Formula; Space group; Case; Functional; Remark; Result; lab value
Mg₂TeSe; P4/mmm, #123; superlattice period 1 + 1; SevenNet-l3i5 (machine-learned potential); -; "modulus of rigidity (Hill average) 30.01 GPa; isotropic Young's modulus in the Voigt–Reuss–Hill (VRH) scheme 76.01 GPa; polycrystalline Poisson's ratio ν (Hill average) 0.266; speed of sound (longitudinal, polycrystalline) 4.600 km s⁻¹; transverse wave speed c_T in a polycrystalline solid 2.596 km s⁻¹; Θ_D (elastic) 298.9 K"; -
MgZnSi₂S₆; P1, #1; superlattice period 1 + 1; DFT (PBEsol); -; "modulus of rigidity (Hill average) 18.00 GPa; isotropic Young's modulus in the Voigt–Reuss–Hill (VRH) scheme 45.40 GPa; maximum zone-centre vibrational frequency of the computational cell 610.4 cm⁻¹; polycrystalline Poisson's ratio ν (Hill average) 0.262; speed of sound (longitudinal, polycrystalline) 4.598 km s⁻¹; transverse wave speed c_T in a polycrystalline solid 2.613 km s⁻¹"; -
GaSb; -; -; DFT-LDA; -; "modulus of rigidity (Hill average) 33.53 GPa; isotropic Young's modulus in the Voigt–Reuss–Hill (VRH) scheme 84.08 GPa; C11 88.28 GPa; C12 41.21 GPa; C44 42.51 GPa; polycrystalline Poisson's ratio ν (Hill average) 0.254"; shear modulus 35.4 GPa (zincblende, isotropic polycrystal average), Young's modulus 76 GPa (cubic, 298 K), C11 88.3 GPa, C12 40.4 GPa (single crystal, 298 K, adiabatic), C44 43.2 GPa (cubic), Poisson's ratio 0.3 (sphalerite)
ZrTiSi₂N₄O₂; P1, #1; superlattice period 1 + 1; SevenNet-l3i5 (machine-learned potential); -; "modulus of rigidity (Hill average) 39.36 GPa; isotropic Young's modulus in the Voigt–Reuss–Hill (VRH) scheme 104.7 GPa; maximum zone-centre vibrational frequency of the computational cell 1008 cm⁻¹; polycrystalline Poisson's ratio ν (Hill average) 0.329; speed of sound (longitudinal, polycrystalline) 7.006 km s⁻¹; transverse wave speed c_T in a polycrystalline solid 3.535 km s⁻¹"; -
CoNiGeSi; Pmn2₁, #31; superlattice period 2 + 2; PET-OMat-S (machine-learned potential); -; "modulus of rigidity (Hill average) 64.30 GPa; isotropic Young's modulus in the Voigt–Reuss–Hill (VRH) scheme 170.0 GPa"; -
BaNiPdAs₂; P2/m, #10; superlattice period 2 + 2; PET-OMat-S (machine-learned potential); -; "modulus of rigidity (Hill average) 24.35 GPa; isotropic Young's modulus in the Voigt–Reuss–Hill (VRH) scheme 62.91 GPa"; -
TiRuPtCu; Pmmm; -; SevenNet-l3i5 (machine-learned potential); doubtful: it relaxed to a cell whose proportions differ from the given one's by over 8%; "modulus of rigidity (Hill average) 56.84 GPa; isotropic Young's modulus in the Voigt–Reuss–Hill (VRH) scheme 155.8 GPa; maximum zone-centre vibrational frequency of the computational cell 210.3 cm⁻¹; polycrystalline Poisson's ratio ν (Hill average) 0.371; speed of sound (longitudinal, polycrystalline) 4.836 km s⁻¹; transverse wave speed c_T in a polycrystalline solid 2.193 km s⁻¹"; -
Co₆AgIr; P3̄m1, #164; superlattice period 2 + 2; PET-OMat-S (machine-learned potential); -; "modulus of rigidity (Hill average) 64.06 GPa; isotropic Young's modulus in the Voigt–Reuss–Hill (VRH) scheme 170.5 GPa; polycrystalline Poisson's ratio ν (Hill average) 0.331; speed of sound (longitudinal, polycrystalline) 4.788 km s⁻¹; transverse wave speed c_T in a polycrystalline solid 2.406 km s⁻¹; Θ_D (elastic) 348.4 K"; -